First-principles data

formula; case; method; remark; result
a 2-atom Sn cluster on α-cristobalite SiO2(101) with 4.9 single silanols per nm²; lowest form found, unreacted with the surface; DFT-PBEsol; "the same calculation in r2SCAN+rVV10 missed its lab check; the program warned about an electronic state"; binding energy per atom against free atoms (positive if bound) 1.62 eV
graphene-supported Pt_2 cluster; most stable configuration found, no reaction with the surface; rev-vdW-DF2; "the same calculation in r2SCAN+rVV10 missed its lab check; the program warned about an electronic state"; binding energy per atom against free atoms (positive if bound) 2.52 eV
supported Ni_5 cluster on hydroxylated α-Al2O3(0001) at a bridging-OH density of 15.3 nm⁻²; most stable configuration found, no reaction with the surface; rev-vdW-DF2; "the same calculation in r2SCAN+rVV10 missed its lab check; may include a change of the surface itself; a much lower form may have been missed; the program warned about an electronic state; a cluster changed between flat and heaped in this method; the flat form isn't level"; binding energy per atom against free atoms (positive if bound) 2.77 eV
a 6-atom Pt cluster on monolayer MoS2; lowest form found, unreacted with the surface; DFT-PBEsol; "the same calculation in r2SCAN+rVV10 missed its lab check; the program warned about an electronic state"; binding energy per atom against free atoms (positive if bound) 4.50 eV
a 5-atom Pt cluster on Pt(111); lowest form found, unreacted with the surface; DFT-PBEsol; "the same calculation in r2SCAN+rVV10 missed its lab check; the program warned about an electronic state"; binding energy per atom against free atoms (positive if bound) 5.57 eV
Pt_2 on bare wz-ZnO(10-10); most stable configuration found, no reaction with the surface; DFT-PBEsol; "the same calculation in r2SCAN+rVV10 missed its lab check; the program warned about an electronic state"; binding energy per atom against free atoms (positive if bound) 3.77 eV
Pt cluster with 3 atoms on W(110); most stable configuration found, no reaction with the surface; DFT-PBEsol; "the same calculation in r2SCAN+rVV10 missed its lab check; the program warned about an electronic state"; binding energy per atom against free atoms (positive if bound) 7.22 eV
Bi2 supported on H-capped Si(111), with a single H atom per top-layer Si atom; most stable configuration found, no reaction with the surface; r²SCAN+rVV10; this method missed its lab check; binding energy per atom against free atoms (positive if bound) 1.24 eV
cluster of 3 platinum atoms on an octahedrally coordinated (1T) SnS2 monolayer; putative ground state, reactive adsorption included; rev-vdW-DF2; "the same calculation in r2SCAN+rVV10 missed its lab check; it reacts with the surface, and a lower structure may well be missing; the program warned about an electronic state"; binding energy per atom against free atoms (positive if bound) 5.68 eV
m-HfO2(-111)-supported Pt_4 cluster (bare support); most stable configuration found, no reaction with the surface; HSE06+D3(BJ)//r²SCAN+rVV10; the same calculation in r2SCAN+rVV10 missed its lab check; "binding energy per atom against free atoms (positive if bound) 4.01 eV; energy to split into adsorbed clusters of 2 and 2 atoms 2.19 eV"
2-atom nickel nucleus on the surface of monolayer WS2; most stable configuration found, no reaction with the surface; rev-vdW-DF2; "the same calculation in r2SCAN+rVV10 missed its lab check; the program warned about an electronic state"; binding energy per atom against free atoms (positive if bound) 3.21 eV
supported Sn_3 cluster on bare MgO(100); most stable configuration found, no reaction with the surface; rev-vdW-DF2; "the same calculation in r2SCAN+rVV10 missed its lab check; the program warned about an electronic state"; binding energy per atom against free atoms (positive if bound) 2.37 eV
supported Pt_3 cluster on bare ZrN(100); most stable configuration found, no reaction with the surface; DFT-PBEsol; "the same calculation in r2SCAN+rVV10 missed its lab check; the program warned about an electronic state"; binding energy per atom against free atoms (positive if bound) 5.68 eV
2-atom nickel nucleus on the surface of monolayer WSe2; most stable configuration found, no reaction with the surface; rev-vdW-DF2; "the same calculation in r2SCAN+rVV10 missed its lab check; an atom lies within the surface; the program warned about an electronic state; the flat form isn't level"; binding energy per atom against free atoms (positive if bound) 2.79 eV
a 3-atom Sn cluster on bare β-Mo2N(001); lowest form found, unreacted with the surface; DFT-PBEsol; "the same calculation in r2SCAN+rVV10 missed its lab check; the program warned about an electronic state"; binding energy per atom against free atoms (positive if bound) 4.44 eV
6-atom platinum cluster supported on bare β-Si3N4(0001); most stable configuration found, no reaction with the surface; DFT-PBEsol; "the same calculation in r2SCAN+rVV10 missed its lab check; the program warned about an electronic state; the surface is metastable, as it has a lower form; the flat form isn't level"; binding energy per atom against free atoms (positive if bound) 5.97 eV